DFT results

WC run on BeCdHgTe3(010) surface (No. 8), 10.9 Å thick film (remark: doubtful: it includes the strain energy of another functional's geometry) finished: surface energy = 0.2 J/m2
PET-OMAD-S (machine-learned potential) run on Ga2NAs (R3m), (11-20) surface, 5.4 Å film finished: surface energy = 0.5 J/m2
DFT-HSE06 run on Ni4Si(110) surface (No. 87), 7.7 Å thick film (remark: doubtful: it includes the strain energy of another functional's geometry) finished: surface energy = 2.4 J/m2
DFT-HSE06 run on Au2CuSr(10-10) surface (No. 166), 3.8 Å thick film (remark: doubtful: it includes the strain energy of another functional's geometry) finished: surface energy = 0.9 J/m2
r2SCAN+rVV10 run on V4Cr5 (I4/mmm), (110) surface, 12.2 Å film finished: surface energy = 3.4 J/m2
SevenNet-0 (machine-learned potential) run on Br3HgRb(001) surface (No. 12), 10.2 Å thick film finished: surface energy = 0.1 J/m2
PET-MAD-S 1.6 (machine-learned potential) run on ordered Mg0.25Cd0.75S0.25Se0.75(010) surface (No. 8), 4.2 Å thick film finished: surface energy = 0.3 J/m2
SOGGA run on GeLi2S4Sr(100) surface (No. 121), 9.8 Å thick film (remark: doubtful: it includes the strain energy of another functional's geometry) finished: surface energy = 0.5 J/m2
DFT (LDA) run on ScZr2Zn6 (P6/mmm), (10-10) surface, 19.2 Å film (remark: doubtful: it includes the strain energy of another functional's geometry) finished: surface energy = 2.0 J/m2
DFT-PBEsol run on CdHg4S2Se3 (I-4m2), (100) surface, 6.4 Å film finished: surface energy = 0.3 J/m2
MACE-MPA-0 (machine-learned potential) run on BaIrO3 (P63mc), (10-10) surface, 14.8 Å film (remark: doubtful: the cells may differ in a second way, such as a distortion that only some of them made, so their differences needn't come from the stated change) finished: surface energy = 0.5 J/m2
DFT (LDA) run on Ag8Sc(110) surface (No. 139), 18.3 Å thick film (remark: doubtful: it includes the strain energy of another functional's geometry) finished: surface energy = 1.2 J/m2
BEEF-vdW run on LaO6ScY2(010) surface (No. 8), 7.4 Å thick film (remark: doubtful: it includes the strain energy of another functional's geometry) finished: surface energy = 1.0 J/m2
DFT (LDA) run on Ag7Cu2 (C2/m), (100) surface, 8.6 Å film (remark: doubtful: it includes the strain energy of another functional's geometry) finished: surface energy = 1.5 J/m2
DFT-HSE06 run on AlCuGa2Sr(100) surface (No. 119), 4.2 Å thick film (remark: doubtful: it includes the strain energy of another functional's geometry) finished: surface energy = 1.0 J/m2
DFT-PBEsol run on YZn2Zr(110) surface (No. 225), 7.2 Å thick film finished: surface energy = 1.4 J/m2
DFT-HSE06 run on As2Rh2Sr(100) surface (No. 14), 8.4 Å thick film (remark: doubtful: it includes the strain energy of another functional's geometry) finished: surface energy = 0.8 J/m2
SevenNet-0 (machine-learned potential) run on NbV4W5 (P4/mmm), (110) surface, 8.7 Å film finished: surface energy = 3.5 J/m2
MACE-MPA-0 (machine-learned potential) run on CrNi2(001) surface (No. 139), 10.7 Å thick film finished: surface energy = 2.6 J/m2
N12 run on CMo2(110) surface (No. 58), 10.4 Å thick film (remark: doubtful: it includes the strain energy of another functional's geometry) finished: surface energy = 3.1 J/m2
DFT-HSE06 run on IrSi(010) surface (No. 14), 15.9 Å thick film (remark: doubtful: it includes the strain energy of another functional's geometry) finished: surface energy = 2.4 J/m2
SevenNet-0 (machine-learned potential) run on In2LaPd(001) surface (No. 63), 11.2 Å thick film finished: surface energy = 0.7 J/m2
LDA+U run on GeO6Ti2(001) surface (No. 136), 8.8 Å thick film (remark: doubtful: it includes the strain energy of another functional's geometry) finished: surface energy = 2.4 J/m2
r2SCAN+SOC run on PtSi2Zr(001) surface (No. 63), 3.9 Å thick film (remark: doubtful: it includes the strain energy of another functional's geometry) finished: surface energy = 1.6 J/m2